## Cu2HfBr6 (copper hafnium bromide) in No. 148
r2SCAN+D3(BJ) results
unit-cell parameter a: 6.678 angstrom
lattice constant c: 18.45 angstrom

## CuCd2GaS4 in Cm, Sn substituting for Ga, 1 in 4
r2SCAN meta-GGA results
unit-cell parameter a: 14.68 angstrom
cell length b: 4.010 angstrom
lattice constant c: 6.848 angstrom
⟨d⟩ from the doped site to its 4 NNs: 2.594 angstrom
volumetric strain based on volume per atom: 2.564 %

## SrNi4Cu8 in C2/m, Co substituting for Ni, 1 in 8
DFT (PBEsol) results
unit-cell parameter a: 9.601 angstrom
cell length b: 8.370 angstrom
lattice constant c: 4.711 angstrom
⟨d⟩ from the doped site to its 10 NNs: 2.449 angstrom
volumetric strain based on volume per atom: 0.118 %

## intermetallic PdNiGa in No. 129
r2SCAN meta-GGA results
unit-cell parameter a: 3.533 angstrom
lattice constant c: 6.422 angstrom

## Cd2HgZnTe4 in Amm2, B substituting for Zn, 1 in 4
r2SCAN meta-GGA results
unit-cell parameter a: 4.578 angstrom
cell length b: 9.059 angstrom
lattice constant c: 12.75 angstrom
⟨d⟩ from the doped site to its 4 NNs: 2.397 angstrom
volumetric strain based on volume per atom: -1.536 %

## CdZn2S3 (cadmium zinc sulfide) in No. 8, point defect Al_Cd (site 2 of 2), 1/6 substitution
r2SCAN meta-GGA results
unit-cell parameter a: 14.55 angstrom
cell length b: 3.900 angstrom
lattice constant c: 9.361 angstrom
⟨d⟩ from the doped site to its 4 NNs: 2.277 angstrom
volumetric strain based on volume per atom: -0.520 %

## VSn3S4Se4 in No. 10, point defect Te_S (next to 3 Sn), 1/8 substitution
r2SCAN+D3(BJ) results
unit-cell parameter a: 6.450 angstrom
cell length b: 3.699 angstrom
lattice constant c: 12.12 angstrom
⟨d⟩ from the doped site to its 3 NNs: 2.872 angstrom
volumetric strain based on volume per atom: 2.655 %

## Ca2Ni3P4 (calcium nickel phosphide) in No. 115, point defect Pt_Ni (site 1 of 3), 1/12 substitution
r2SCAN meta-GGA results
unit-cell parameter a: 3.898 angstrom
lattice constant c: 9.181 angstrom
⟨d⟩ from the doped site to its 4 NNs: 2.403 angstrom
volumetric strain based on volume per atom: 1.303 %

## Nb3S5 (niobium sulfide) in No. 1, point defect Ti_Nb (site 3 of 6), 1/12 substitution
r2SCAN meta-GGA results
unit-cell parameter a: 5.835 angstrom
cell length b: 7.147 angstrom
lattice constant c: 7.917 angstrom
⟨d⟩ from the doped site to its 6 NNs: 2.467 angstrom
volumetric strain based on volume per atom: 0.045 %

## intermetallic ScHf2Zr4Ti in No. 123, point defect Mg_Ti, 1/4 substitution
DFT (PBEsol) results
unit-cell parameter a: 4.415 angstrom
lattice constant c: 8.830 angstrom
⟨d⟩ from the doped site to its 12 NNs: 3.141 angstrom
volumetric strain based on volume per atom: 0.631 %

## Sr4Bi2Sb (strontium bismuth antimonide) in No. 122, point defect Ga_Sb, 1/4 substitution
r2SCAN meta-GGA results
unit-cell parameter a: 10.15 angstrom
lattice constant c: 10.18 angstrom
volumetric strain based on volume per atom: 1.461 %

## Mg2CrRh5B2 in P4/mbm, C substituting for B, 1 in 8
r2SCAN meta-GGA results
remark: not the ground state
unit-cell parameter a: 9.390 angstrom
lattice constant c: 2.898 angstrom
⟨d⟩ from the doped site to its 6 NNs: 2.124 angstrom
volumetric strain based on volume per atom: -0.091 %

## Na2FeSe2 (sodium iron selenide) in No. 72, point defect Ga_Fe, 1/6 substitution
HSE06 hybrid DFT results
remark: not the ground state
unit-cell parameter a: 6.701 angstrom
cell length b: 11.82 angstrom
lattice constant c: 6.045 angstrom
⟨d⟩ from the doped site to its 4 NNs: 2.411 angstrom
volumetric strain based on volume per atom: 2.721 %

## YCuMnTe3 (yttrium copper manganese telluride) in No. 63, point defect Ga_Mn, 1/6 substitution
r2SCAN+rVV10 results
unit-cell parameter a: 4.111 angstrom
cell length b: 14.56 angstrom
lattice constant c: 11.27 angstrom
⟨d⟩ from the doped site to its 9 NNs: 3.411 angstrom
volumetric strain based on volume per atom: -0.435 %

## Ag5PO4Te in No. 129, point defect Si_P, 1/4 substitution
r2SCAN meta-GGA results
unit-cell parameter a: 6.965 angstrom
lattice constant c: 7.388 angstrom
⟨d⟩ from the doped site to its 4 NNs: 1.642 angstrom
volumetric strain based on volume per atom: -0.579 %

## AgP2BiS6 in No. 2, point defect Ti_Bi, 1/4 substitution
r2SCAN meta-GGA results
unit-cell parameter a: 6.435 angstrom
cell length b: 7.430 angstrom
lattice constant c: 9.734 angstrom
⟨d⟩ from the doped site to its 7 NNs: 2.657 angstrom
volumetric strain based on volume per atom: -0.624 %

## TiPo in No. 194, point defect Mn_Ti, 1/18 substitution
DFT (PBEsol) results
unit-cell parameter a: 3.878 angstrom
lattice constant c: 7.099 angstrom
⟨d⟩ from the doped site to its 6 NNs: 2.779 angstrom
volumetric strain based on volume per atom: 2.525 %

## calcite CaCO3 in R-3c, S substituting for O, 1 in 24
HSE06 hybrid DFT results
unit-cell parameter a: 5.049 angstrom
lattice constant c: 17.43 angstrom
⟨dNN⟩ at the dopant site: 1.718 angstrom
volumetric strain based on volume per atom: 3.368 %

## RuAl2 in Fddd, Na substituting for Al, 25% Na
r2SCAN meta-GGA results
unit-cell parameter a: 4.722 angstrom
cell length b: 8.047 angstrom
lattice constant c: 9.201 angstrom
⟨d⟩ from the doped site to its 10 NNs: 2.698 angstrom
volumetric strain based on volume per atom: 5.881 %

## intermetallic Pd2Au8Ag in No. 12
r2SCAN meta-GGA results
unit-cell parameter a: 14.66 angstrom
cell length b: 4.096 angstrom
lattice constant c: 6.480 angstrom
density ρ: 16.82 g/cm³
average nearest-neighbor distance ⟨dNN⟩: 2.852 angstrom
cell angle beta (conventional cell): 105.8 deg

## intermetallic ScAgGa in No. 189
r2SCAN meta-GGA results
unit-cell parameter a: 7.455 angstrom
lattice constant c: 3.424 angstrom
density ρ: 6.727 g/cm³
average nearest-neighbor distance ⟨dNN⟩: 2.760 angstrom
closest atom–atom distance: 2.700 angstrom

## SnGe9 (tin germanide) in No. 119, point defect Si_Sn, 1/5 substitution
r2SCAN meta-GGA results
unit-cell parameter a: 4.060 angstrom
lattice constant c: 28.75 angstrom
⟨d⟩ from the doped site to its 4 NNs: 2.412 angstrom
volumetric strain based on volume per atom: -1.300 %

## Ta2O5 (tantalum oxide) in No. 59, point defect Rh_Ta, 12.5% Rh doping
r2SCAN meta-GGA results
unit-cell parameter a: 3.854 angstrom
cell length b: 12.87 angstrom
lattice constant c: 3.870 angstrom
⟨d⟩ from the doped site to its 6 NNs: 1.949 angstrom
volumetric strain based on volume per atom: -0.736 %

## HfFe6Ge4Si2 in No. 191
DFT (PBEsol) results
remark: doubtful
unit-cell parameter a: 4.906 angstrom
lattice constant c: 7.842 angstrom

## MgS2O7 in No. 2, vanadium-on-S substitution (4-fold site), 1/8 substitution
HSE06 hybrid DFT results
unit-cell parameter a: 4.988 angstrom
cell length b: 7.010 angstrom
lattice constant c: 8.457 angstrom
⟨d⟩ from the doped site to its 4 NNs: 1.706 angstrom
volumetric strain based on volume per atom: 3.451 %

## FeIr3 in Pm-3m
DFT (PBEsol) results
remark: doubtful
unit-cell parameter a: 3.743 angstrom
lab value: a = 3.792 Å (chengdeite)

## Pb3O4 (lead oxide) in No. 135, point defect Si_Pb (6-fold site), 1/12 substitution
r2SCAN meta-GGA results
unit-cell parameter a: 8.770 angstrom
lattice constant c: 6.399 angstrom
⟨d⟩ from the doped site to its 6 NNs: 1.837 angstrom
volumetric strain based on volume per atom: -6.344 %

## In5Ga2As7 (indium gallium arsenide) in No. 160
r2SCAN meta-GGA results
unit-cell parameter a: 4.233 angstrom
lattice constant c: 72.74 angstrom

## intermetallic BaPd3Ga4 in No. 123, point defect Al_Ga, 1/16 substitution
r2SCAN meta-GGA results
unit-cell parameter a: 4.381 angstrom
lattice constant c: 8.323 angstrom
⟨d⟩ from the doped site to its 9 NNs: 2.801 angstrom
volumetric strain based on volume per atom: -0.065 %

## GaAl5As3Sb3 in No. 6
r2SCAN meta-GGA results
unit-cell parameter a: 7.259 angstrom
cell length b: 4.190 angstrom
lattice constant c: 10.24 angstrom

## KMgCuS2 (potassium magnesium copper sulfide) in No. 2, point defect As_S, 1/12 substitution
HSE06 hybrid DFT results
unit-cell parameter a: 7.181 angstrom
cell length b: 5.538 angstrom
lattice constant c: 6.376 angstrom
⟨dNN⟩ at the dopant site: 2.277 angstrom
volumetric strain based on volume per atom: 0.260 %

## Na2MnP2O7 in P-1
HSE06 hybrid DFT results
unit-cell parameter a: 5.356 angstrom
cell length b: 6.629 angstrom
lattice constant c: 9.458 angstrom